Simulation summary

In the lab, Cs2PoBr6 (Fm-3m) shows a density of 4.75 g/cm³ (face-centered cubic). According to r²SCAN+rVV10, Cs2PoBr6 [Fm-3m] has a volumetric mass density of 4.82 g/cm3, an energy relative to the most stable decomposition products of -129 meV atom⁻¹ and an E_coh of 2.76 eV per atom. Measurements on CoPS (pyrite-type derivative, tetragonal) find a density of 5.08 g/cm³ (298 K, X-ray density). At the r²SCAN+rVV10 level, CoPS [Pmn21] shows a volumetric mass density of 5.06 g/cm3, an energy relative to the most stable decomposition products of -100 meV atom⁻¹ and an E_coh of 4.51 eV per atom. In experiments on Ag3PO4 (cubic, P-43n), the density is 6.37 g/cm³ (298 K). According to LDA, Ag3PO4 [Cmc21] has a volumetric mass density of 6.60 g/cm3. At the rev-vdW-DF2 level, Sn3Ge2As2Te5 [P3m1] shows a volumetric mass density of 6.21 g/cm3 and a N(E_F) of 0.034 per eV per atom.